DFT results

## EtI adsorbed on TiN(111), with a full layer of O in the places of the next N, coverage 1.08 per nm², intact
r2SCAN+rVV10 results
remark: an idealized termination
shortest non-bonded adsorbate I to surface Ti distance: 4.11 angstrom
largest-magnitude change in I-C bond length on adsorption (signed): 0.003 angstrom
largest change in d(C–C) from the free to the adsorbed molecule: -0.001 angstrom
largest-magnitude change in C-H bond length on adsorption (signed): 0.001 angstrom